First-principles data

* alpha-GaN, P_N-F_N, charge state +1, total spin 1/2, approximate point group C1: r2SCAN on HSE06 geometries (remark: this charge is never the stable one) net spin on all the F atoms 0.10 electrons, net spin on all the Ga atoms 0.53 electrons, net spin on all the N atoms 0.34 electrons, net spin on all the P atoms 0.03 electrons
* ferroelectric orthorhombic HfO₂, Sr_Hf-F_O, q = 0, S = 1/2, 3-fold coordinated O site with a mean Hf–O distance of 2.10 Å, approximate C1 symmetry: PBEsol on HSE06 geometries (remark: this charge is never the stable one; the electron may be partly the host's own) net spin on all the F atoms 0.00 electrons, net spin on all the Hf atoms -0.01 electrons, net spin on all the O atoms 0.99 electrons, net spin on all the Sr atoms 0.02 electrons
* β-Ga2O3 (C2/m), F on O's site next to Fe on Ga's site, charge +1, spin 5/2, on the O site with 3 Ga at a mean 1.91 Å and the Ga site with 6 O at a mean 2.00 Å, about C1 symmetry: PBEsol on HSE06 geometries net spin on all the F atoms 0.05 electrons, net spin on all the Fe atoms 4.05 electrons, net spin on all the Ga atoms 0.06 electrons, net spin on all the O atoms 0.84 electrons
* ZnGaInO₄ (No. 10), Fᵢ-Li_Zn, Ga and Zn arranged in rows, defect charge +1, total spin 3/2, approximate point group C1: DD-PBE0 on HSE06 geometries net spin on all the F atoms 0.05 electrons, net spin on all the Ga atoms -0.05 electrons, net spin on all the In atoms -0.01 electrons, net spin on all the Li atoms 0.00 electrons, net spin on all the O atoms 2.97 electrons, net spin on all the Zn atoms 0.04 electrons